compound	symmetry	system	theory	remark	result
protonolysis reaction BI2CH3(g) + HI(g) → BI3(g) + CH4(g)	-	-	transition-state theory with Eckart tunneling on PBE0-D3(BJ)//ωB97X-D3(BJ)	the same calculation in ωB97M-V missed its lab check on rates	log10 of the bimolecular rate constant in cm³/(molecule·s) at 100 °C (high-pressure limit) -27.7; log10 of the bimolecular rate constant in cm³/(molecule·s) at 200 °C (high-pressure limit) -24.9; log10 of the bimolecular rate constant in cm³/(molecule·s) at 300 °C (high-pressure limit) -23.0; log10 of the bimolecular rate constant in cm³/(molecule·s) at 400 °C (high-pressure limit) -21.6
amorphous SiO2 (4.1 OH/nm²)	-	etch step (*O)2Si(OH)2 + HF(g) + NH3(g) → (*O)SiF(OH)2 + *OH + NH3(g) (HF breaking the Si-O back bond, with NH3 as the proton's relay), site with one Si atom initially bonded to four O atoms (1.60, 1.63, 1.64, 1.64 Å), 1.45 nm² surface cell	RPBE//r2SCAN+rVV10	r2SCAN+rVV10 missed its lab check on barriers; a better way to the gas may need less; a higher saddle may lie on the way; one patch of a glass that a learned potential made; one site of one small amorphous model; the saddle covers only a later part of the step; the surface is metastable, as it has a lower form	highest overall barrier between any state and a later state, with the desorption step counted 1.02 eV
amorphous LaAlO3 network	-	reaction Al-O + HF → Al-F + H-O of one molecule with one Al-O bond, minimum over the sampled bonds of this type	PBE0-D3(BJ) on r2SCAN+rVV10 geometries	the same calculation in r2SCAN+rVV10 missed its lab check on reaction energies; a learned potential made the glass; the search is unsure in glasses with a metal; the attacked bond doesn't fully break	Δ_rE relative to the infinitely separated molecule and glass, negative if exoergic -2.09 eV
Co(CO)2* → Co(CO)* + CO* on AlCl-precovered (5.5 nm⁻²) Al/Co-terminated CoAl(110)	-	slab area 0.91 × 10⁻¹⁴ cm² per cell	harmonic transition-state theory on rev-vdW-DF2	this method missed its lab check on clean surfaces' barriers; no saddle, as the path falls straight to the products	base-10 logarithm of the per-site reverse rate constant in s⁻¹ at 300 °C and unit coverages 9.6
acac dissociation from adsorbed Rh(acac)(CO)2 into Rh(CO)2* + acac* on Si-precovered Rh(211) (4.5 Si/nm²)	-	1.78 nm² cell, acac: acetylacetonate	r2SCAN+rVV10//rev-vdW-DF2	the same calculation in rev-vdW-DF2 missed its lab check on clean surfaces' barriers; the saddle has no imaginary mode on a rigid slab; an earlier saddle may be higher; the slab's lower magnetic state isn't used	forward barrier E_a,fwd, referenced to the adsorbed reactant 0.88 eV; apparent activation energy relative to the gas-phase reactant -3.44 eV; TS energy shift, covered minus clean surface, gas-referenced 0.98 eV
gaseous AlH2(nPr)	-	name: dihydrido(propyl)aluminium	binary-encounter-Bethe (BEB) theory on G0W0 levels//ωB97X-D3(BJ)	not checked against measurements	electron energy at which the ionization cross section peaks 66 eV
tin	I4_1/amd, no. 141	β-Sn structure, uniaxial tension along [110], other stress components relaxed	RPBE	the same calculation in r2SCAN missed its lab check	ideal tensile strength σ_ideal at the first Cauchy stress maximum 3.18 GPa
H-terminated Ge(100)-(2×1) (one H per dimer atom)	-	Mo atom (in Cl2MoO2; bonded to 2 O and 2 Cl, and to Ge of the surface) of reacted MoO2Cl2 (inserted into a surface Ge-Ge bond), coverage = 0.78/nm2	r2SCAN+rVV10	other products may be lower	d_min(Mo–O) 1.67 angstrom; longest Mo-O bond distance 1.81 angstrom; d_min(Mo–Cl) 2.31 angstrom; longest Mo-Cl bond distance 2.35 angstrom; adsorbate–surface Mo–Ge bond length 2.64 angstrom; height along the surface normal, measured from the adsorbate-free slab's topmost heavy atom 2.3 angstrom
3C-silicon carbide	F-43m, no. 216	Zn_Si defect, M_tot = 3 μ_B at q = +1, M_tot = 2 μ_B at q = 0	HSE	the carrier changes its orbital on the way; such barriers missed their lab check, and real ones can be far lower	nonradiative electron capture barrier in the Marcus approximation, charge state +1 before capture 2.01 eV; Marcus barrier for valence-band hole capture by the 0 charge state 0.00 eV
tungsten carbide	P-6m2, no. 187	Pt impurity, Δμ_i ≤ 0 and vacancy E_f ≥ 0 as the only bounds on the rich limits, no limits from other compounds	r²SCAN	not checked against measurements	activation energy for interstitial diffusion at equilibrium under W-rich conditions, referenced to the most stable site 10.46 eV; activation energy for interstitial diffusion at equilibrium under C-rich conditions, referenced to the most stable site 10.92 eV
monoclinic hafnia	-	Nb_Hf-Sn_Hf associate, charge-state-specific ground-state geometry	HSE	the supercell may bias an open shell's anisotropy; its two charges lie on unlike sites or axes; not checked against measurements	ε(0/-2) − E_VBM at ΔV/V = -1.5% (hydrostatic) 4.623 eV; ε(0/-2) − E_VBM at ΔV/V = +1.5% (hydrostatic) 4.350 eV; Fermi level above E_V at which the stable charge state changes between 0 and -2, with -2% biaxial strain in the (001) plane 4.823 eV; Fermi level above E_V at which the stable charge state changes between 0 and -2, with +2% biaxial strain in the (001) plane 4.155 eV; defect level E(0/-2) − E_v, uniaxially stressed along [100] to -1% strain 4.569 eV; defect level E(0/-2) − E_v, uniaxially stressed along [100] to +1% strain 4.392 eV
reaction Al(acac)I* → Al(acac)* + I* on Al/Cu-terminated η2-CuAl(001) (axes b < c < a)	-	acac: acetylacetonate	RPBE//rev-vdW-DF2	this method puts whole depositions too far uphill	reaction energy for separately adsorbed reactants and products 0.53 eV
α-quartz GeO2	P3121	Mg on Ge's site, charge +1, spin 3/2, about C2 symmetry, nucleus: Ge with 4 O at 1.73 to 1.75 Å, 4.03 Å from the atom with the most spin, mean of 2 alike	r2SCAN on HSE06 geometries	a lower, rearranged state exists; the ground state is unsure; the isotropic part lacks core polarization	isotropic ⁷³Ge hyperfine constant 4.95 MHz; anisotropic ⁷³Ge hyperfine coupling constant b (A∥ = a + 2b) -0.03 MHz
subsurface N_i beneath Al/Ru-terminated RuAl(110)	-	least tightly bound of 4 adsorbed N per cell (5.3 per nm²), incorporated at its most favorable site up to 2.15 Å into the slab, with the others kept on the surface	rev-vdW-DF2	this method missed its lab check on pure metals	E − E(N on surface) 0.79 eV
shorted capacitor of wurtzite AlN (0001) on Pt(111) and under Ti-ended TiN(111)	-	8 cation planes thick, fcc Pt and rock-salt TiN strained to fit the film, abrupt single-domain model	PBEsol on r2SCAN+rVV10 geometries	not checked against measurements; an electrode reconstructed; such voltages were far off in lab checks, mostly with the wrong sign	built-in potential at zero displacement field (top minus bottom electron barrier) -0.97 V
bare (111)-oriented platinum surface	-	O atom (in CO; bonded to C) of the adsorbed product of the step CCTBA → CO* + C11H10Co2O5* (CCTBA dissociates at its Co-C bond), coverage = 0.94/nm2	PBEsol ΔSCF on r2SCAN+rVV10 geometries	not checked against measurements; the program warned about the relaxation's electronic state; the product may have lower forms	ΔE_B(O 1s) + Φ(adsorbate-free surface), relative to gaseous Co2(CO)6(HC≡CtBu), O bonded to C -3.23 eV
Al(C2H5)3 adsorbed on the CH3-precovered Al-terminated Al3Ta(110) surface (7.2 CH3/nm²)	-	slab area 1.4 × 10⁻¹⁴ cm² per cell	r2SCAN+rVV10//rev-vdW-DF2	the same calculation in rev-vdW-DF2 missed its lab check on clean surfaces; it may split as it lands; an adsorbed state may be short-lived; the layer has a lower arrangement that the search missed; it binds differently on the clean surface	shift in adsorption energy vs. the clean surface (positive if weaker) 0.82 eV
a single Co adatom on one layer of pseudomorphic Pd on Cu(100)	-	-	transition-state theory on RPBE	not checked against measurements; the adatom is partly embedded, or the surface buckles under it; probably depends on the cell's size; the added element's arrangement is assumed; the prefactor is assumed, and may be tenfold off	rate constant k_ex(25 °C) per path for exchange with a surface atom 0.19 s⁻¹; rate constant k_ex(100 °C) per path for exchange with a surface atom 130 s⁻¹; rate constant k_ex(250 °C) per path for exchange with a surface atom 220000 s⁻¹; rate constant k_ex(400 °C) per path for exchange with a surface atom 1.5e+07 s⁻¹
amorphous Ga-Zn oxide (Ga:Zn = 2:1)	-	Zn atom (neighbours O at 1.96, 2.01, 2.11, 2.15 and 2.30 Å; nearest metal Ga at 2.86 Å; 4.2 Å from the defect) at an O vacancy holding one H (charge 0; as H on metal; the missing O was bonded to 2 Ga and 1 Zn; nearest metals Ga at 1.8 Å, Ga at 1.9 Å, Zn at 3.3 Å, Ga at 3.3 Å and Ga at 3.3 Å)	r²SCAN	a learned potential made the glass; the structure isn't a minimum in HSE06; it may ionize in a larger cell; this form is never the stable one in HSE06	N_s↑ − N_s↓ in the atom's PAW sphere 0.003 electrons; p-projected spin density integrated over the atomic PAW sphere 0.001 electrons; d contribution to the atomic spin moment inside the PAW sphere 0.000 electrons
amorphous multicomponent oxide with In, Ga and Zn cations in a mole ratio of 2:1:2	-	O atom (bonded to 2 Ga and 1 Zn; 3.50 Å from the defect) at interstitial H (charge -1; as a hydroxyl; nearest metals Ga at 2.3 Å, Ga at 2.5 Å, Ga at 2.6 Å, Zn at 2.6 Å and In at 2.6 Å)	r²SCAN	such values missed their lab check; a learned potential made the glass; metals trap two of the electrons, and in HSE06 such forms are almost never as stable as charge +1; includes a lasting rearrangement of the glass	¹⁷O quadrupolar coupling constant C_Q 4.32 MHz; η_Q 0.88
ordered AlSb0.75As0.25	P-43m, no. 215	B_i defect, ordered structure, atoms exchanged with the bulk elements	r2SCAN+rVV10 with HSE06 band edges	a lower state may be missing; not checked against measurements	formation energy for E_F in the middle of the band gap 3.44 eV; ground-state defect charge for E_F − E_V = E_g/2 1 e
amorphous In-Ga mixed oxide with a molar In-to-Ga ratio of 1:5	-	O atom (of a hydroxyl; neighbours Ga at 1.96 Å (which has 5 O), Ga at 2.20 Å (6 O), In at 2.34 Å (4 O); H at 0.970 Å; 0.97 Å from the defect) at interstitial H (charge -1; as a hydroxyl; nearest metals Ga at 2.3 Å, Ga at 2.7 Å, Ga at 2.7 Å, Ga at 2.7 Å and In at 2.8 Å)	LAK on r2SCAN geometries	such values missed their lab check; a learned potential made the glass; metals trap two of the electrons, and in HSE06 such forms are almost never as stable as charge +1; includes a lasting rearrangement of the glass; the sign means little, as η is near 1	¹⁷O quadrupolar coupling constant C_Q -6.19 MHz; η_Q 0.82
gaseous Hg2I4 in the saturated vapor over solid HgI2	-	layered structure, space group P42/nmc, 8 formula units per primitive cell	PBE0-D4//rev-vdW-DF2	the same calculation in rev-vdW-DF2 missed its lab check on differences between like compounds; melting and decomposition are ignored	vapour-phase mole fraction at the temperature where the vapour pressure reaches 1 Torr 3.3e-05
cubic yttria	Ia-3, no. 206	Al_Y-Si_Y associate, charge 0, spin 1/2, on the Y site with 6 O at a mean 2.28 Å and the Y site with 6 O at a mean 2.28 Å, about C1 symmetry, nucleus: Si with 4 O at 1.66 to 1.69 Å, part of the defect, 3.81 Å from the atom with the most spin	DD-PBE0 on HSE06 geometries	this charge is never the stable one; the isotropic part lacks core polarization	²⁹Si Fermi contact term -18.0 MHz; silicon-29 dipolar hyperfine coupling constant (A∥ − A_iso)/2 -0.69 MHz
surface-hydroxylated α-Al2O3(0001) with bridge-bonded OH at an areal density of 15.3 nm⁻²	-	band of the antisymmetric deformation of CH3 bonded to C (mixed with the scissor of CH2 bonded to two C; 2 modes per cell) at the reacting site after the step O-H* + Si(nPr)Cl3 → O-Si(nPr)Cl2* + HCl, computational cell 1.4 nm² in area	GGA-PBEsol	not checked against measurements; the product may have lower forms	infrared intensity per cell for polarization perpendicular to the surface 8.6 km/mol
H2O* → OH* + H* elementary reaction on Si-terminated PtSi ((011) facet, axes b < a < c) with an Si precoverage of 15.8 per nm²	-	slab area 1.58 × 10⁻¹⁴ cm² per cell	harmonic transition-state theory on RPBE//rev-vdW-DF2	the surface itself rearranges; the search may have missed a lower arrangement of the layer	log₁₀ of the surface reaction probability per collision from the gas phase at 300 °C -5.0
amorphous Ga-Zn mixed oxide with a molar Ga-to-Zn ratio of 1:1	-	O atom (neighbours Ga at 1.84 Å (which has 4 O), Zn at 1.99 Å (3 O), Ga at 2.17 Å (5 O), Zn at 2.24 Å (3 O); 2.89 Å from the defect) at an O vacancy holding one H (charge -1; as H on metal; the missing O was bonded to 1 Ga and 2 Zn; nearest metals Ga at 1.7 Å, Zn at 2.0 Å, Zn at 2.3 Å, Zn at 2.8 Å and Ga at 3.6 Å)	HSE06 on r2SCAN geometries	such values missed their lab check; a learned potential made the glass; it may ionize in a larger cell; metals trap two of the electrons; the sign means little, as η is near 1	¹⁷O quadrupolar coupling constant C_Q -2.12 MHz; η_Q 0.90
amorphous In-Ga-Zn oxide (In:Ga:Zn = 1:1:2)	-	Zn atom (bonded to 4 O; 2.99 Å from the defect) at interstitial H (charge +1; as a hydroxyl; nearest metals Ga at 2.5 Å, In at 2.6 Å, In at 2.7 Å, Ga at 2.9 Å and Zn at 3.0 Å)	r²SCAN	such values missed their lab check; a learned potential made the glass	⁶⁷Zn quadrupole coupling constant (C_Q) -11.3 MHz; η_Q 0.83
clean (100)-oriented tungsten surface	-	one impact of a neutral 15 eV He atom, at normal incidence, lateral offsets 1.18 Å from W at the top and 1.37 Å from W 1.5 Å down from the top, surface at 0 K	RPBE on r2SCAN geometries	not checked against measurements; a longer run might end differently; one trajectory, not a mean; too near zero to tell its sign	irreversible energy change: relaxed slab with the He and all ejecta at rest, over the untouched slab and the free projectile 0.10 eV
gas-phase protolysis Rh(Me-amd)(CO)2 + PH3 → Rh(PH2)(CO)2 + HMe-amd	-	HMe-amd: N,N'-dimethylacetamidine, Me-amd: N,N'-dimethylacetamidinate	transition-state theory with Eckart tunneling on ωB97M-V//ωB97X-D3(BJ)	this method missed its lab check on rates	log10 of the bimolecular rate constant in cm³/(molecule·s) at 100 °C (high-pressure limit) -20.0; log10 of the bimolecular rate constant in cm³/(molecule·s) at 200 °C (high-pressure limit) -18.6; log10 of the bimolecular rate constant in cm³/(molecule·s) at 300 °C (high-pressure limit) -17.8; log10 of the bimolecular rate constant in cm³/(molecule·s) at 400 °C (high-pressure limit) -17.1
β-Ga2O3	C2/m	Ca on Ga's site next to a vacancy of Ga, on the Ga site with 4 O neighbours at a mean 1.84 Å and the Ga site with 6 O neighbours at a mean 2.00 Å, net spin 1 μB at charge +1 and 2 μB at charge 0	DD-r2SCAN	the same atoms are lower as another defect; the spin is unsure; may be a broken-symmetry spin state	charge-state transition level (0/+1) referenced to the VBM 1.89 eV; charge-state transition level (0/+1) under the CBM 3.65 eV
product complex of the gas-phase protolysis Ru(EtCp)(dmpd) + HI → Ru(dmpd)I + EtCpH	-	singlet; EtCpH: 1-ethylcyclopentadiene, dmpd: 2,4-dimethylpentadienyl	PBE0-D3(BJ)//ωB97X-D3(BJ)	not checked against measurements	enthalpy at 298 K with respect to the infinitely separated reactants -27.2 kJ mol⁻¹